Relaxed structures from a DFT study of Sc on Si's site at the C core of the Lomer edge dislocation in SiC (F-43m)

They can include metastable forms and reference structures, such as a clean host or a free molecule. Learned potentials proposed many of the starting structures, and made any amorphous part.

The defect in the dipole's cell (C280ScSi279, charge +1), relaxed in r2SCAN:
560
Lattice="15.3561 -15.482 -1.5404 15.3562 15.482 1.5401 0 0 12.3218" pbc="T T T"
C 23.543 -3.806 -0.104
Si 15.332 -13.813 0.001
C 16.979 -12.721 0
C 13.93 -12.644 0
Si 15.753 -9.396 0
Si 18.832 -9.441 0
Si 12.74 -9.324 0
Si 9.729 -9.212 0
C 20.43 -8.356 -0.001
C 14.277 -8.267 -0.001
C 17.315 -8.304 -0.001
C 8.187 -8.198 0
C 11.271 -8.211 -0.001
Si 6.648 -5.164 0
Si 9.725 -5.164 -0.001
Si 12.732 -5.075 -0.001
Si 15.728 -4.99 -0.002
Si 18.821 -4.946 0
Si 21.979 -4.892 -0.012
Si 25.109 -4.892 -0.011
C 8.187 -4.179 0
C 5.178 -4.06 0.001
C 11.195 -4.06 -0.001
C 14.158 -3.905 -0.001
C 17.204 -3.857 -0.001
C 20.329 -3.786 0.003
C 26.757 -3.787 0.005
Si 7.037 -1.042 0
Si 9.336 -1.042 -0.001
Si 4.188 -0.674 0.001
Si 12.184 -0.673 -0.001
Si 1.144 -0.577 0.001
Si 15.228 -0.577 -0.001
Si 18.322 -0.506 -0.002
Si 28.764 -0.506 0.001
Si 21.464 -0.336 0.003
Si 25.624 -0.337 0.006
C 15.089 -14.896 1.542
Si 14.085 -11.56 1.543
Si 17.132 -11.628 1.541
C 18.763 -10.561 1.54
C 15.67 -10.487 1.54
C 12.678 -10.378 1.54
Si 8.186 -7.186 1.54
Si 11.272 -7.19 1.54
Si 14.288 -7.199 1.539
Si 17.328 -7.191 1.539
Si 20.439 -7.203 1.54
Si 23.543 -7.207 1.54
C 6.64 -6.179 1.54
C 9.734 -6.179 1.54
C 12.777 -6.121 1.539
C 15.785 -6.083 1.539
C 18.865 -6.074 1.539
C 21.986 -6.045 1.54
Si 8.187 -3.176 1.54
Si 5.253 -3.019 1.541
Si 11.119 -3.019 1.539
Si 14.023 -2.821 1.539
Si 17.061 -2.755 1.539
Si 20.194 -2.638 1.539
Si 26.893 -2.639 1.541
Sc 23.544 -2.38 1.54
C 6.772 -2.05 1.54
C 9.601 -2.05 1.54
C 3.94 -1.755 1.541
C 12.433 -1.754 1.539
C 15.437 -1.662 1.539
C 18.494 -1.599 1.539
C 28.592 -1.6 1.541
C 25.564 -1.351 1.541
C 21.522 -1.35 1.539
Si 6.245 1.44 1.54
Si 10.127 1.441 1.54
Si 3.062 1.603 1.541
Si 13.311 1.604 1.539
Si 16.397 1.67 1.539
Si 19.413 1.769 1.539
Si 27.674 1.769 1.541
Si 22.254 2.074 1.539
Si 24.834 2.074 1.541
C 8.187 2.409 1.54
C 4.787 2.656 1.54
C 11.587 2.656 1.54
C 14.751 2.76 1.54
C 17.8 2.838 1.54
C 20.701 3.042 1.54
C 26.386 3.042 1.54
C 23.544 3.319 1.54
Si 6.623 5.947 1.54
Si 9.751 5.948 1.54
Si 12.898 6.041 1.54
Si 15.977 6.087 1.54
Si 18.99 6.159 1.54
Si 22.001 6.27 1.54
C 8.187 7.107 1.539
C 11.3 7.125 1.54
C 14.415 7.177 1.541
C 17.454 7.214 1.541
C 20.46 7.271 1.54
Si 18.997 10.407 1.54
Si 12.909 10.536 1.542
Si 16.002 10.492 1.541
C 14.526 11.624 1.542
C 17.572 11.577 1.541
Si 15.328 -13.814 3.083
C 16.976 -12.722 3.081
C 13.929 -12.643 3.086
Si 15.753 -9.395 3.081
Si 18.832 -9.441 3.08
Si 12.74 -9.323 3.081
Si 9.729 -9.212 3.081
C 20.43 -8.356 3.081
C 14.276 -8.267 3.08
C 17.315 -8.304 3.08
C 8.187 -8.198 3.08
C 11.27 -8.211 3.08
Si 6.648 -5.164 3.081
Si 9.725 -5.164 3.08
Si 12.732 -5.075 3.08
Si 15.728 -4.99 3.08
Si 18.821 -4.946 3.078
Si 21.979 -4.891 3.091
Si 25.109 -4.892 3.092
C 8.187 -4.179 3.08
C 5.178 -4.06 3.081
C 11.195 -4.06 3.079
C 14.158 -3.904 3.079
C 17.204 -3.857 3.078
C 20.329 -3.786 3.075
C 26.757 -3.787 3.077
Si 7.036 -1.042 3.081
Si 9.336 -1.042 3.08
Si 4.188 -0.674 3.081
Si 12.184 -0.673 3.08
Si 1.145 -0.577 3.082
Si 15.228 -0.577 3.079
Si 18.322 -0.506 3.079
Si 28.764 -0.506 3.082
Si 21.464 -0.336 3.074
Si 25.623 -0.337 3.077
C 5.906 0.38 3.081
C 10.467 0.38 3.08
C 2.812 0.521 3.082
C 13.562 0.521 3.08
C 16.641 0.587 3.08
C 19.713 0.707 3.095
C 27.373 0.706 3.097
C 22.721 1.061 3.079
C 24.366 1.06 3.08
Si 8.187 3.582 3.081
Si 4.913 3.764 3.081
Si 11.46 3.764 3.08
Si 14.597 3.854 3.081
Si 17.645 3.922 3.081
Si 20.606 4.093 3.08
Si 26.481 4.093 3.082
Si 23.543 4.28 3.081
C 6.598 4.783 3.081
C 9.777 4.783 3.081
C 12.967 4.921 3.081
C 16.06 4.995 3.081
C 19.053 5.104 3.081
C 22.012 5.265 3.08
C 25.075 5.265 3.081
Si 11.291 8.279 3.081
Si 14.402 8.291 3.081
Si 17.442 8.284 3.081
Si 20.457 8.292 3.08
C 9.745 9.437 3.081
C 12.866 9.407 3.081
C 15.945 9.399 3.082
C 18.953 9.361 3.081
Si 14.669 12.727 3.082
Si 17.705 12.661 3.081
C 16.293 13.819 3.082
C 23.544 -3.806 3.184
C 15.074 -14.902 4.621
Si 14.083 -11.56 4.624
Si 17.13 -11.629 4.622
C 18.762 -10.561 4.621
C 15.669 -10.487 4.622
C 12.677 -10.377 4.621
Si 8.186 -7.185 4.621
Si 11.272 -7.19 4.621
Si 14.288 -7.198 4.62
Si 17.327 -7.191 4.62
Si 20.433 -7.21 4.625
Si 23.543 -7.211 4.624
C 6.64 -6.178 4.621
C 9.734 -6.178 4.62
C 12.777 -6.12 4.62
C 15.785 -6.082 4.62
C 18.864 -6.075 4.62
C 21.973 -6.057 4.63
Si 8.186 -3.176 4.621
Si 5.25 -3.018 4.621
Si 11.123 -3.018 4.62
Si 14.034 -2.82 4.619
Si 17.088 -2.757 4.617
Si 20.249 -2.668 4.612
Si 26.839 -2.669 4.614
Si 23.545 -2.575 4.619
C 6.771 -2.05 4.621
C 9.603 -2.05 4.62
C 3.934 -1.756 4.621
C 12.439 -1.755 4.619
C 15.455 -1.664 4.619
C 18.546 -1.604 4.617
C 28.54 -1.605 4.62
C 21.75 -1.471 4.61
C 25.337 -1.472 4.611
Si 6.243 1.44 4.621
Si 10.129 1.44 4.621
Si 3.059 1.603 4.622
Si 13.313 1.603 4.62
Si 16.401 1.668 4.621
Si 19.414 1.77 4.627
Si 27.672 1.77 4.629
Si 22.253 2.074 4.618
Si 24.834 2.074 4.621
C 8.187 2.409 4.621
C 4.785 2.656 4.621
C 11.588 2.655 4.621
C 14.754 2.759 4.621
C 17.802 2.839 4.626
C 20.702 3.044 4.622
C 26.386 3.043 4.622
C 23.544 3.317 4.621
Si 6.623 5.948 4.621
Si 9.751 5.948 4.621
Si 12.898 6.041 4.621
Si 15.977 6.087 4.622
Si 18.99 6.16 4.62
Si 22.001 6.271 4.62
C 8.187 7.107 4.622
C 11.3 7.126 4.622
C 14.415 7.178 4.622
C 17.454 7.215 4.622
C 20.46 7.272 4.621
Si 18.997 10.407 4.621
Si 12.909 10.536 4.62
Si 16.002 10.492 4.622
C 14.526 11.624 4.621
C 17.572 11.577 4.622
Si 15.321 -13.818 6.162
C 13.92 -12.65 6.161
C 16.972 -12.725 6.161
Si 15.753 -9.395 6.161
Si 18.83 -9.444 6.162
Si 12.74 -9.322 6.161
Si 9.728 -9.211 6.161
C 20.428 -8.36 6.164
C 14.276 -8.266 6.16
C 17.315 -8.303 6.16
C 8.187 -8.197 6.161
C 11.27 -8.21 6.161
Si 6.647 -5.163 6.161
Si 9.725 -5.163 6.161
Si 12.734 -5.074 6.16
Si 15.731 -4.989 6.159
Si 18.821 -4.949 6.158
Si 21.965 -4.887 6.159
Si 25.122 -4.887 6.16
C 8.187 -4.178 6.161
C 5.177 -4.06 6.162
C 11.197 -4.059 6.16
C 14.162 -3.904 6.16
C 17.211 -3.857 6.159
C 20.336 -3.789 6.159
C 26.75 -3.79 6.161
C 23.543 -3.694 6.178
Si 7.036 -1.041 6.161
Si 9.337 -1.041 6.161
Si 4.183 -0.675 6.162
Si 12.189 -0.674 6.16
Si 1.133 -0.58 6.162
Si 15.239 -0.579 6.159
Si 18.346 -0.515 6.158
Si 28.74 -0.515 6.161
Si 21.543 -0.372 6.154
Si 25.545 -0.373 6.157
C 5.903 0.379 6.161
C 10.47 0.379 6.16
C 2.804 0.518 6.161
C 13.569 0.519 6.16
C 16.656 0.581 6.16
C 19.751 0.679 6.16
C 27.335 0.679 6.162
C 22.728 1.064 6.159
C 24.359 1.063 6.161
Si 8.187 3.581 6.161
Si 4.912 3.763 6.161
Si 11.462 3.764 6.161
Si 14.599 3.853 6.161
Si 17.646 3.922 6.163
Si 20.607 4.095 6.161
Si 26.48 4.094 6.162
Si 23.543 4.28 6.161
C 6.597 4.782 6.161
C 9.777 4.782 6.161
C 12.968 4.92 6.161
C 16.061 4.995 6.163
C 19.053 5.105 6.162
C 22.013 5.266 6.161
C 25.074 5.266 6.161
Si 11.297 8.272 6.166
Si 14.403 8.291 6.162
Si 17.442 8.284 6.162
Si 20.457 8.293 6.161
C 9.758 9.425 6.171
C 12.867 9.406 6.162
C 15.945 9.399 6.162
C 18.953 9.362 6.162
Si 14.642 12.724 6.16
Si 17.695 12.661 6.162
C 16.275 13.817 6.161
C 15.074 -14.902 7.702
Si 14.083 -11.561 7.699
Si 17.129 -11.63 7.7
C 18.76 -10.564 7.7
C 15.669 -10.487 7.699
C 12.677 -10.377 7.7
Si 8.186 -7.185 7.701
Si 11.273 -7.189 7.701
Si 14.289 -7.198 7.7
Si 17.328 -7.192 7.7
Si 20.435 -7.207 7.7
Si 23.543 -7.21 7.701
C 6.64 -6.178 7.701
C 9.734 -6.178 7.701
C 12.778 -6.12 7.7
C 15.787 -6.082 7.7
C 18.866 -6.074 7.7
C 21.986 -6.04 7.701
Si 8.186 -3.176 7.701
Si 5.249 -3.018 7.702
Si 11.123 -3.018 7.7
Si 14.036 -2.82 7.7
Si 17.093 -2.758 7.7
Si 20.255 -2.669 7.7
Si 26.833 -2.67 7.702
Si 23.544 -2.544 7.701
C 6.77 -2.05 7.701
C 9.603 -2.05 7.7
C 3.932 -1.756 7.702
C 12.441 -1.755 7.7
C 15.459 -1.665 7.7
C 18.554 -1.607 7.7
C 28.532 -1.609 7.702
C 21.768 -1.477 7.7
C 25.32 -1.478 7.702
Si 6.241 1.438 7.701
Si 10.131 1.439 7.701
Si 3.055 1.601 7.702
Si 13.317 1.602 7.7
Si 16.408 1.664 7.7
Si 19.43 1.756 7.7
Si 27.656 1.756 7.702
Si 22.253 2.075 7.7
Si 24.834 2.074 7.702
C 8.187 2.408 7.701
C 4.783 2.655 7.701
C 11.591 2.654 7.7
C 14.758 2.757 7.7
C 17.811 2.832 7.701
C 20.703 3.043 7.701
C 26.384 3.043 7.701
C 23.544 3.316 7.701
Si 6.622 5.945 7.702
Si 9.752 5.945 7.702
Si 12.9 6.038 7.703
Si 15.977 6.088 7.701
Si 18.99 6.161 7.701
Si 22.001 6.272 7.701
C 8.187 7.105 7.704
C 11.303 7.121 7.704
C 14.415 7.178 7.702
C 17.454 7.215 7.702
C 20.46 7.272 7.701
Si 18.995 10.408 7.702
Si 12.91 10.533 7.701
Si 15.999 10.493 7.702
C 14.519 11.624 7.702
C 17.568 11.577 7.702
Si 15.328 -13.814 9.241
C 16.976 -12.723 9.241
C 13.929 -12.643 9.236
Si 15.753 -9.396 9.24
Si 18.83 -9.444 9.239
Si 12.74 -9.323 9.241
Si 9.729 -9.212 9.241
C 20.427 -8.361 9.238
C 14.276 -8.267 9.24
C 17.314 -8.304 9.24
C 8.187 -8.198 9.241
C 11.27 -8.211 9.241
Si 6.647 -5.163 9.241
Si 9.725 -5.163 9.241
Si 12.734 -5.074 9.24
Si 15.731 -4.989 9.24
Si 18.821 -4.949 9.241
Si 21.965 -4.887 9.242
Si 25.122 -4.887 9.243
C 8.187 -4.178 9.241
C 5.177 -4.06 9.242
C 11.197 -4.059 9.24
C 14.162 -3.904 9.24
C 17.211 -3.857 9.24
C 20.336 -3.789 9.241
C 26.75 -3.79 9.243
C 23.543 -3.694 9.224
Si 7.036 -1.041 9.241
Si 9.337 -1.041 9.241
Si 4.183 -0.675 9.242
Si 12.189 -0.674 9.24
Si 1.133 -0.58 9.243
Si 15.239 -0.579 9.24
Si 18.346 -0.515 9.241
Si 28.74 -0.515 9.244
Si 21.543 -0.372 9.245
Si 25.545 -0.373 9.247
C 5.902 0.379 9.242
C 10.47 0.379 9.241
C 2.804 0.518 9.242
C 13.569 0.519 9.241
C 16.656 0.581 9.24
C 19.751 0.679 9.24
C 27.335 0.678 9.241
C 22.728 1.064 9.241
C 24.359 1.063 9.242
Si 8.187 3.579 9.241
Si 4.911 3.762 9.241
Si 11.463 3.762 9.241
Si 14.6 3.852 9.24
Si 17.647 3.922 9.238
Si 20.607 4.095 9.239
Si 26.48 4.094 9.241
Si 23.543 4.28 9.241
C 6.597 4.779 9.241
C 9.777 4.78 9.241
C 12.97 4.917 9.241
C 16.061 4.994 9.24
C 19.054 5.105 9.241
C 22.013 5.266 9.24
C 25.074 5.266 9.241
Si 11.295 8.275 9.242
Si 14.402 8.29 9.242
Si 17.441 8.285 9.242
Si 20.456 8.294 9.241
C 9.744 9.442 9.242
C 12.864 9.407 9.242
C 15.943 9.4 9.242
C 18.952 9.362 9.242
Si 14.637 12.724 9.243
Si 17.692 12.661 9.242
C 16.27 13.816 9.242
C 15.089 -14.896 10.782
Si 14.085 -11.561 10.78
Si 17.132 -11.629 10.781
C 18.763 -10.561 10.781
C 15.67 -10.487 10.78
C 12.678 -10.378 10.781
Si 8.186 -7.185 10.781
Si 11.272 -7.19 10.781
Si 14.288 -7.199 10.78
Si 17.327 -7.192 10.781
Si 20.433 -7.211 10.776
Si 23.543 -7.211 10.778
C 6.64 -6.179 10.782
C 9.734 -6.179 10.781
C 12.777 -6.12 10.78
C 15.785 -6.083 10.78
C 18.863 -6.075 10.78
C 21.973 -6.057 10.771
Si 8.186 -3.176 10.781
Si 5.25 -3.018 10.782
Si 11.123 -3.018 10.781
Si 14.034 -2.82 10.781
Si 17.088 -2.757 10.782
Si 20.249 -2.668 10.788
Si 26.839 -2.669 10.79
Si 23.544 -2.575 10.783
C 6.771 -2.05 10.782
C 9.603 -2.05 10.781
C 3.934 -1.756 10.783
C 12.439 -1.755 10.781
C 15.455 -1.664 10.781
C 18.546 -1.604 10.782
C 28.54 -1.605 10.785
C 21.75 -1.471 10.791
C 25.336 -1.472 10.792
Si 6.243 1.439 10.781
Si 10.129 1.44 10.781
Si 3.059 1.602 10.782
Si 13.313 1.603 10.78
Si 16.401 1.668 10.779
Si 19.414 1.77 10.772
Si 27.672 1.77 10.775
Si 22.253 2.074 10.781
Si 24.834 2.073 10.784
C 8.187 2.408 10.781
C 4.785 2.655 10.782
C 11.589 2.655 10.781
C 14.754 2.759 10.781
C 17.802 2.839 10.776
C 20.702 3.044 10.779
C 26.386 3.043 10.78
C 23.544 3.316 10.781
Si 6.622 5.945 10.78
Si 9.752 5.945 10.78
Si 12.9 6.038 10.78
Si 15.977 6.087 10.781
Si 18.99 6.16 10.78
Si 22.001 6.271 10.781
C 8.187 7.105 10.779
C 11.303 7.121 10.778
C 14.416 7.177 10.782
C 17.454 7.215 10.782
C 20.46 7.272 10.781
Si 18.995 10.408 10.782
Si 12.91 10.533 10.784
Si 15.999 10.493 10.783
C 14.519 11.624 10.783
C 17.568 11.577 10.783
C 5.906 0.38 12.322
C 10.467 0.38 12.321
C 2.811 0.52 12.322
C 13.562 0.521 12.321
C 16.641 0.587 12.32
C 19.713 0.707 12.304
C 27.373 0.706 12.306
C 22.721 1.061 12.321
C 24.366 1.06 12.323
Si 8.187 3.581 12.321
Si 4.913 3.764 12.322
Si 11.461 3.764 12.321
Si 14.597 3.854 12.321
Si 17.645 3.922 12.319
Si 20.606 4.093 12.32
Si 26.481 4.093 12.322
Si 23.543 4.28 12.321
C 6.597 4.782 12.321
C 9.777 4.782 12.321
C 12.967 4.92 12.321
C 16.06 4.994 12.321
C 19.053 5.104 12.322
C 22.012 5.265 12.321
C 25.075 5.265 12.321
Si 11.297 8.271 12.317
Si 14.403 8.29 12.322
Si 17.442 8.284 12.322
Si 20.457 8.293 12.321
C 9.758 9.424 12.312
C 12.867 9.406 12.323
C 15.945 9.398 12.322
C 18.953 9.361 12.322
Si 14.642 12.724 12.325
Si 17.695 12.661 12.323
C 16.275 13.817 12.324
